First-principles data

formula, space group, method, calculated widest gap in the density of states around E_F [eV], calculated HOMO-LUMO gap [eV]
Sc4In3N7, R3, DD-RSH-CAM+SOC, 3.299, 3.299